First-principles data

Crystal, Symmetry, Case, Theory, Remark, Result
zircon-type hafnium silicate, -, "boron-for-silicon substitution adjacent to an oxygen vacancy, charge +2, spin 1/2, about Cs symmetry, nucleus: B with 3 O at 1.34 to 1.41 Å, part of the defect, 1.41 Å from the atom with the most spin", HSE06, -, quadrupole coupling eQVzz/h of ¹¹B 3.16 MHz; field-gradient asymmetry η 0.52; net spin on the atom (in its Voronoi cell) -0.018 electrons; net s spin on the atom (in its PAW sphere) -0.006 electrons; net p spin on the atom (in its PAW sphere) -0.017 electrons
ordered In0.5Ga0.5As, -, "In primary knock-on atom (PKA), CuAu-ordered zinc blende, PKA bonded to 4 As, 144-atom supercell, 0 K, recoil along [1 0.68 -0.52], 62° from the nearest bond direction, impact parameter 1.3 Å to the As atom 4.7 Å ahead, single trajectory at E_PKA = 10.9 eV", RPBE on r2SCAN geometries, not checked against measurements, potential energy over the perfect crystal's (at the trajectory's highest frame) 7.25 eV
Y2O3 with an amorphous structure, -, "reaction Y-O + HCl → Y-Cl + H-O of one molecule with one Y-O bond, reaction product at a typical 2.22 Å bond, attacked Y 6-fold coordinated by O, leaving O bound to 4 Y at 104°, 106° and 135° to the bond", r2SCAN+rVV10, a learned potential made the glass; other bonds change too; the molecule falls apart with no barrier; the attacked bond doesn't fully break, distance from the attacked Y to the leaving O 2.38 Å; distance from the attacked Y to the molecule's Cl 3.08 Å; distance from the molecule's Cl to the transferred H 2.08 Å; distance from the leaving O to the transferred H 0.98 Å
a-In-Ga-O (cation ratio In:Ga = 3:1), -, "O atom (bonded to 3 In; to 4 In without the defect; 3.06 Å from the defect) at an O vacancy with one H 3.7 Å away (charge -1; as H on metal; the missing O was bonded to 2 In and 1 Ga; the metals nearest to the vacant site are In at 2.0 Å, In at 2.0 Å, In at 3.4 Å, In at 3.4 Å and In at 3.5 Å)", r²SCAN, "such values missed their lab check; a learned potential made the glass; metals trap two of the electrons, and in HSE06 such forms are almost never as stable as charge +1", quadrupole coupling C_Q of ¹⁷O 4.46 MHz; field-gradient asymmetry η 0.25
4H-SiC, P63mc, "Pd on Si's site, 4H polytype, charge +1, spin 1/2, on the hexagonal site of Si, about C3v symmetry", DD-PBE0 on HSE06 geometries, -, net spin on all the C atoms 0.63 electrons; net spin on all the Pd atoms 0.26 electrons; net spin on all the Si atoms 0.11 electrons
an O vacancy with added Cl near the interface of SiO2 on Si0.75Ge0.25(001) strained to Si, -, 0.3 Å into the Si0.75Ge0.25 from interface 1, r²SCAN, one site in one model; the same calculation in HSE06 missed its lab check, transition level above valence band of Si0.75Ge0.25 (+1/-1) 0.56 eV
disilicon dinitride oxide, "Cmc2_1, #36", "iron-for-silicon substitution, total spin moment of 3 μB in the +1 charge state and 4 μB in the 0 charge state", r2SCAN + one-dimensional multiphonon theory with HSE06 coupling, "the spin is unsure; from an extrapolated curve; such values missed their lab check badly, and real capture can be far faster", direct multiphonon capture cross-section at 300 K (hole capture at charge 0) 1.8e-15 cm²
amorphous oxide with a metal composition of In:Ga:Zn = 4:1:1, -, "In atom (bonded to 5 O; 3.17 Å from the defect) at an O vacancy holding two H (charge 0; as two H on metals; the missing O was bonded to 4 In; nearest metals In at 2.1 Å, In at 2.2 Å, In at 2.3 Å, In at 2.4 Å and Ga at 3.2 Å)", LAK on r2SCAN geometries, "such values missed their lab check, which had only other elements; a learned potential made the glass", quadrupole coupling C_Q of ¹¹⁵In 210 MHz